First-principles data

When BeLiP (R3m, #160) is calculated with ensemble Monte Carlo (on r2SCAN's valleys corrected by HSE06), the drift velocity of electrons at 100 kV/cm is 1.24 10⁷ cm/s.